Ru(chd)(CO)3 adsorbed on Al/Ru-terminated RuAl(110), chd: 1,3-cyclohexadiene by RPBE//rev-vdW-DF2 (remark: the same calculation in rev-vdW-DF2 missed its lab check) => adsorption energy (negative if bound) -1.34 eV, formation energy (against Ru(s), CH4(g), H2O(g) and H2(g)) 11.65 eV
the product complex of the gas-phase ligand exchange Ti(CH3CH(CH3)O)4 + SiH2Cl2 → Ti(CH3CH(CH3)O)3Cl + SiH2ClOCH(CH3)2, singlet by ωB97M-V//ωB97X-D3(BJ) (remark: not checked against measurements) => enthalpy at 298 K relative to the separated reactants -92.7 kJ/mol
pristine bixbyite-type In₂O₃(111), surface In atom (bonded to 5 O, and to N of the adsorbate; 1.0 Å below the adsorbate-free surface's top heavy atom; one of 2 alike) beside intact adsorbed Hf(NMe2)4, adsorbed at a surface density of 0.56 × 10¹⁴ per cm² by HSE06 ΔSCF on r2SCAN+rVV10 geometries (remark: its lab check passed, but had no case like this) => core-level In 3d5/2 binding-energy shift (relative to the substrate's own line) 0.08 eV
2H-molybdenum disulfide, defect pair of C substituting for S and C substituting for S, 2H polytype, at the measured lattice, charge -1, D3h symmetry, local vibrational mode: the highest of 5, shared by the defect's C and C by r²SCAN => share of the mode's kinetic energy (on one of the defect's two C) 0.47, share of the mode's kinetic energy (on the other of the defect's two C) 0.47, share of the mode's kinetic energy (on a Mo 2.03 Å from the defect's C) 0.03, angle of the motion from the c axis (for one of the defect's two C) 5 degrees
N diffusion along the coincidence interface of Rh(111) with O-terminated α-quartz SiO2(0001), matched at 13:4 surface cells, rotated by 13.9°, SiO2 strained by -1.5% and -1.5% by RPBE (remark: the same calculation in r2SCAN missed its lab check; an idealized interface; some host atoms leave their sites in the lowest form) => activation energy including any defect formation (along [-101]) 0.93 eV, activation energy including any defect formation (along [1-21]) 0.93 eV, activation energy in the easiest direction minus the bulk's -0.21 eV, activation energy in the easiest direction minus the bulk's, plus the segregation energy -1.07 eV
adsorbate-free Al(111), Al atom (in AlCl2; bonded to 2 Cl, and to 2 Al of the surface) of the adsorbed product of the step AlCl3 → AlCl2* + Cl*, adsorbed at a surface density of 0.91 × 10¹⁴ per cm² by PBEsol ΔSCF on r2SCAN+rVV10 geometries (remark: its lab check passed, but had no case like this; the product may have lower forms) => core-level Al 2p3/2 binding energy (from the Fermi level, calibrated to one measured line) 73.41 eV, core-level Al 2p3/2 binding-energy shift (relative to the substrate's own line) 0.77 eV
bare β-Ga2O3(010), surface O atom (bonded to Ga, and to Ta of the adsorbate; 1.0 Å above the adsorbate-free surface's top heavy atom) beside reacted TaCl5 (split into Cl4Ta (on Ga and O) and Cl (on Ga)), coverage 0.73 per nm² by r2SCAN+rVV10 (remark: the surface is metastable, as it has a lower form; other products may be lower) => bond length O-Ga 1.86 Å, bond length O-Ta (to the adsorbate) 1.83 Å
AlN(101̄0) surface with one NH₂ bonded to each topmost Al atom and one H to each topmost N atom, reaction N-AlMeCl* + NH2 → N-AlMe(NH2)* + Cl (ligand's substitution by a radical; following N-H* + AlMe2Cl → N-AlMeCl* + CH4; the grafted Al is bonded to one N and one NH2 of the surface), 0.93 nm² supercell by transition-state theory on rev-vdW-DF2//r2SCAN+rVV10 (remark: not checked against measurements; the products lie above the transition state) => log10 of the rate of crossing the barrier in s⁻¹ (from the gas at 1 Torr, per free site, 100 °C) -2.2, log10 of the rate of crossing the barrier in s⁻¹ (from the gas at 1 Torr, per free site, 200 °C) -1.4, log10 of the rate of crossing the barrier in s⁻¹ (from the gas at 1 Torr, per free site, 300 °C) -0.8, log10 of the rate of crossing the barrier in s⁻¹ (from the gas at 1 Torr, per free site, 400 °C) -0.3, log10 of the rate constant of crossing the barrier in s⁻¹ (from the adsorbed state, 100 °C) 3.5, log10 of the rate constant of crossing the barrier in s⁻¹ (from the adsorbed state, 200 °C) 4.8
F-terminated Si(100)-(2×1) (one F per dimer atom), reacted SiH3(NMe2) (split into C2H8FNSi (with F from the slab, with no bond to the surface) and H (on Si)), adsorbed at a surface density of 0.85 × 10¹⁴ per cm² by r2SCAN on r2SCAN+rVV10 geometries (remark: other products may be lower) => shift of the vacuum level by the adsorbate (relative to the adsorbate-free surface) -0.81 eV
the gas-phase reaction In(NMe2)(OiPr)2 → In(NMe2)(OiPr) + OiPr by a collision-limit estimate on PBE0-D3(BJ) (remark: not checked against measurements) => log10 of an upper bound on the high-pressure rate constant in s⁻¹ (400 °C) -0.9
a 5-atom Nb cluster on monolayer MoSe2, unreacted with the surface by rev-vdW-DF2 (remark: the same calculation in r2SCAN+rVV10 missed its lab check; the flat form isn't level) => energy of the heaped or upright form less the flat-lying form -1.64 eV
reaction Ru(PhEt)(chd)* → Ru(chd)* + PhEt* on Ru(0001) precovered with 7.5 CO per nm², 1.59 nm² cell, PhEt: ethylbenzene, chd: 1,3-cyclohexadiene by r2SCAN+rVV10//rev-vdW-DF2 (remark: the same calculation in rev-vdW-DF2 missed its lab check on clean surfaces' barriers; DFT didn't follow the whole path; the saddle is mainly another motion than the bond's breaking) => activation barrier from the adsorbed reactant 1.16 eV
ZrSiO4 (space group I41/amd), vacancy of Zr, charge -1, spin 1/2, about C1 symmetry, nucleus: O with 1 Si at 1.63 Å and 2 Zr at 2.13 to 2.34 Å, 2.76 Å from the atom with the most spin by PBEsol on HSE06 geometries (remark: this charge is never the stable one; the state is in doubt; the sign means little, as η is near 1) => quadrupole coupling eQVzz/h of ¹⁷O 2.48 MHz
H interstitial near the amorphous Al₂O₃/monolayer MoS₂ interface, 2.4 Å deep in the amorphous Al₂O₃ measured from interface #1, number of bonds: 1 to O for charge +1 e, 1 to H for charge -1 e by HSE06+D3(BJ) (remark: one site in one model; one charge is only metastable; its depth differs with its charge; this method missed its lab check) => transition level above valence band of monolayer MoS2 (+1/0) 4.45 eV, transition level below conduction band of monolayer MoS2 (+1/0) -2.33 eV, transition level above valence band of amorphous Al2O3 (+1/0) 5.10 eV, transition level below conduction band of amorphous Al2O3 (+1/0) 0.34 eV
β-Si3N4(0001) with 6.0 OH and 6.0 NH per nm², etch step (*N)Si(OH)3 + H2O(g) → *NH + Si(OH)4(g) (H2O breaking the last Si-N back bond, with a neighbouring group of the surface as the proton's relay; once the site has reacted with 2 H2O), 1.50 nm² cell by rev-vdW-DF2//r2SCAN+rVV10 (remark: not checked against measurements; a better way to the gas may need less; the reference surface relaxed to a lower form; the surface is metastable, as it has a lower form) => desorption energy of the gaseous product 0.98 eV
the first intermediate in the aqueous cleavage of the Si-Si bond of Si(SiH3)F2-SiH3 (a cluster model of silicon) by F⁻, 6 further explicit waters, etchant at 1 mol/L, associative path; at this point: adduct by ωB97M-V/SMD//B3LYP-D4 => Si-Si Wiberg bond order (bond to the leaving group) 0.81, intrinsic atomic orbital charge on the central Si 1.31 e, intrinsic atomic orbital charge on the leaving Si 0.20 e, Si-O Wiberg bond order (new bond) 0.36